Q: What does r²SCAN+rVV10 give for the reaction APTES → C9H22NO3Si* + H* (by N-H scission; APTES = (3-aminopropyl)triethoxysilane) on amorphous Al2O3 with 7.2 OH per nm² (1.11 nm² cell) (remark: crowded by its periodic images; one patch of a glass that a learned potential made; the slab has a lower form)?
A: The H–O separation at the saddle point for the bond that forms is 1.02 Å, the N–Al separation at the saddle point for the bond that forms is 1.85 Å, the d_TS(N–H) of the bond cleaved in the reaction is 1.80 Å and the TS imaginary frequency (lower bound) is 227 cm^-1.

Task: estimate the r²SCAN+rVV10 result for the reaction OH* + imidazole → N2C3H3* + H2O on methylated amorphous SiO2 as a model for SiOCH, with 2.8 Si–CH3 nm⁻² and 1.4 OH nm⁻² (1.45 nm² periodic slab model) (remark: one patch of a glass that a learned potential made; the slab may have a lower form).
Answer: H–O separation at the saddle point for the bond that forms 1.13 Å, Si–N separation at the saddle point for the bond that forms 2.07 Å, d_TS(N–H) of the bond cleaved in the reaction 1.39 Å, d_TS(Si–O) of the bond cleaved in the reaction 1.78 Å, TS imaginary frequency (lower bound) 987 cm^-1 and ΔE_ZPE of the transition state with respect to the isolated reactants -0.08 eV